{"formula": "MgCd4O5", "sg": "R-3m", "xc": "HSE06 hybrid DFT", "calculated least direct gap [eV]": 1.26, "calculated band gap with spin-orbit coupling [eV]": 1.25}
{"formula": "(110)-oriented orthorhombic Cu1 Ga2 Rh1 surface", "sg": "Cmme", "xc": "r²SCAN+rVV10", "work function [eV]": 4.80}
{"formula": "triclinic Ag1 Mg23 O48 Re1 W7", "sg": "P1", "xc": "r²SCANh", "calculated band gap with spin-orbit coupling [eV]": 2.29, "density [g/cm³]": 5.91, "energy above competing phases [meV/atom]": 71}
{"formula": "montroseite VO(OH)", "xc": "r2SCAN meta-GGA", "largest atomic moment [μB]": 1.53, "magnetisation [T]": 0.67, "size of the spin polarisation at Fermi level [%]": 100, "lead of parallel spins over the best other order [meV per magnetic atom]": 4.1}
{"formula": "(112̄0)-oriented B8 BeTe surface", "xc": "r²SCAN+rVV10", "work function [eV]": 5.75}
{"formula": "(0001)-oriented trigonal Ga2 Ge1 Ni2 surface", "sg": "P3̄m1", "case": "no spin", "xc": "r2SCAN meta-GGA", "work function [eV]": 5.13}
{"formula": "orthorhombic Al1 Ba2 F9 Zn1", "sg": "Pnma", "xc": "HSE06 hybrid DFT", "calculated band gap [eV]": 8.34}
{"formula": "tetragonal Cu7 S1", "sg": "P4/nmm", "xc": "a learned potential, on slabs that it relaxed and DFT didn't", "mean surface energy of the equilibrium shape, from slabs that a learned potential relaxed and DFT didn't [J/m²]": 0.56, "share of the equilibrium shape on its main form of face, from slabs that a learned potential relaxed and DFT didn't [%]": 67, "flatness of the equilibrium shape, from slabs that a learned potential relaxed and DFT didn't": 4.32, "elongation of the equilibrium shape, from slabs that a learned potential relaxed and DFT didn't": 1, "sphericity of the equilibrium shape, from slabs that a learned potential relaxed and DFT didn't": 0.66}